With LDA, we obtain for Mg_Al (4-fold site) in Al2NP in R3m, rhombohedral (1 in 14) (remark: doubtful: the moment doesn't fit the electron count, so bands are partly filled on this k-mesh) a calculated gap between filled and empty levels of 0.000 eV.
Calculations on Al_Zn in CdZnSeTe in R3m, rhombohedral (25% Al) with LDA yield a calculated gap between filled and empty levels of 0.000 eV.
With PBEsol, we obtain for Sn_Sb in CuAu-ordered Ga2AsSb in P-4m2, tetragonal (under +2.4% of biaxial strain in the (001) plane, 25% Sn) a calculated gap between filled and empty levels of 0.000 eV.
With LDA, we obtain for neutral Se_S (site 3 of 3) in Pb6S5Se in P2/m, monoclinic (24-atom cell) a calculated gap between filled and empty levels of 0.000 eV.
With PBEsol, we obtain for Fe_Ni in PtNiF4 in Cmmm, orthorhombic (1 in 4) (remark: doubtful: the moment doesn't fit the electron count, so bands are partly filled on this k-mesh) a calculated gap between filled and empty levels of 0.000 eV.
Calculations on Ga2Al2As3Bi in Pm, monoclinic with PBEsol+D3 yield a calculated gap between filled and empty levels of 0.000 eV.
With PBEsol, we obtain for Ni substituting for Co in CoF2 in P42/mnm (1 in 8) a calculated gap between filled and empty levels of 0.177 eV.
Calculations on neutral V_Ge (site 2 of 2) in SiGe in P63mc, hexagonal (32-atom cell) with WC yield a calculated gap between filled and empty levels of 0.000 eV.
With PBE, we obtain for Sb_Ge in α-cristobalite GeO2 in P41212, tetragonal (1 in 8) a calculated gap between filled and empty levels of 0.526 eV.
Calculations on Ni_Li (site 2 of 3) in Li6O2ClBr in P4/mmm, tetragonal (1 in 18) with PBE0 yield a calculated gap between filled and empty levels of 4.035 eV, a net spin moment of the cell of 1 μB and a largest spin moment on one atom of 0.819 μB.
With rev-vdW-DF2, we obtain for TiSn2S4Se2 in P3m1, trigonal a calculated gap between filled and empty levels of 0.138 eV.
Calculations on neutral v_O (2-fold site) in orthorhombic BiVO4 (48-atom cell) with HSE06 yield a calculated gap between filled and empty levels of 1.123 eV, a net spin moment of the cell of 2 μB and a largest spin moment on one atom of 0.739 μB.
Calculations on neutral V_Ga (next to 1 N and 3 P) in GaAlNP in P3m1, trigonal (under -1% of biaxial strain in the (0001) plane (on the ordered crystal's own axes), 32-atom cell) with r2SCAN (remark: doubtful: the moment doesn't fit the electron count, so bands are partly filled on this k-mesh) yield a calculated gap between filled and empty levels of 0.000 eV.
With LDA, we obtain for Ba_Y (site 2 of 3) in Y6ScInN8 in C2/m, monoclinic (1 in 12) a calculated gap between filled and empty levels of 0.000 eV.
With PBEsol, we obtain for N_O (site 4 of 6) in W3MoO12 in P4, tetragonal (8.33% N) a calculated gap between filled and empty levels of 0.000 eV.
Calculations on neutral Ge_i in Ge3N4 in I-43d, cubic (28-atom cell) with PBEsol yield a calculated gap between filled and empty levels of 0.000 eV.